DFT results

Calculations on substitutional Mn on Al sites at the θ-CuAl2 (101)[010] symmetric tilt boundary (1.08 solute atoms per nm²) with LDA (remark: a lower structure of the clean boundary exists) yield a magnetic moment of the Mn solute of 3.29 μB.
With rev-vdW-DF2, we obtain for As in place of one N atom 4.3 Å below the TiN(100) surface (remark: this method missed its lab check on pure metals; run without spin, though it may be magnetic) a substitution energy (As taken from gaseous AsH3 minus 3/2 H2, N returned to gaseous NH3 minus 3/2 H2) of 4.78 eV.
Calculations on an O atom (neighbours Ga at 1.86 Å (which has 3 O), Ga at 1.89 Å (4 O), In at 2.20 Å (6 O); 3.07 Å from the defect) at an O vacancy (charge +1; the missing O was bonded to 4 Ga; nearest metals Ga at 1.9 Å, Ga at 2.3 Å, Ga at 2.3 Å, Ga at 2.4 Å and Ga at 3.2 Å) in non-crystalline In-Ga oxide of metal composition In:Ga = 1:2 with HSE06 on r2SCAN geometries (remark: a learned potential made the glass; this form is never the stable one in HSE06) yield a net s spin on the atom (in its PAW sphere) of 0.004 electrons and a net p spin on the atom (in its PAW sphere) of 0.059 electrons.
With PBE0-D3(BJ)//ωB97X-D3(BJ), we obtain for the gas-phase dissociative electron attachment e⁻ + ZnCl(Me-amd) → ZnCl⁻ + Me-amd (Me-amd: N,N'-dimethylacetamidinato) (remark: not checked against measurements) a thermochemical threshold energy at 0 K of 1.50 eV.